When the etch step (*O)SiF3 + HF(g) + HF(g) → *OH + HF(g) + SiF4(g) (HF breaking the last Si-O back bond, with a second HF as the proton's relay; once the site has reacted with 2 HF) on amorphous SiO2 surface bearing 4.1 OH per square nanometre (at a site where one Si atom starts bonded to F at 1.57, F at 1.57, F at 1.57, O at 1.59 Å, 1.45 nm² cell) is calculated with r2SCAN+rVV10 (remark: one patch of a glass that a learned potential made; one site of one small amorphous model; the surface is metastable, as it has a lower form), the difference in zero-point energy between the transition state and the adsorbed state (TS minus adsorbed) is -0.08 eV, the ZPE correction to the transition-state energy (vs. separated reactants) is 0.07 eV, the zero-point energy correction to the co-adsorption energy of the reactant pair before reaction is 0.15 eV and the ZPE correction to the reaction energy (separated reactants → separated products) is 0.06 eV.
We ran r2SCAN+rVV10 on the etch step F2(g) → F (on a further Si) + F (on a further Si and a further Si), with the surface's Si-Si parted (the first reaction of F2 near the Si-Si back bond of (*Si)SiF3; once the site has reacted with 2 F2) on Si(100)-(2×1):F with one F on each dimer atom (1.18 nm² cell) (remark: the saddle may be that of another motion) and found that its difference in zero-point energy between the transition state and the adsorbed state (TS minus adsorbed) is 0.00 eV and its ZPE correction to the transition-state energy (vs. separated reactants) is 0.02 eV.
We ran r2SCAN+rVV10 on the reaction GeH3SiH3(g) + H* → GeH3* + SiH4(g) (exchange with a surface group; the molecule's Ge atom gives one of its own H atoms to the leaving group, and takes the surface's) at a surface Ge atom next to Ge on H-passivated Si(001)-2×1 (2.36 nm² cell) and found that its vibrational zero-point contribution to the energy barrier from the adsorbed state is -0.07 eV, its ZPE correction to the TS energy (relative to separated reactants) is -0.04 eV, its ZPE correction to the pre-reaction adsorption energy is 0.03 eV and its ZPE correction to the reaction energy from separated reactants to separated products is -0.01 eV.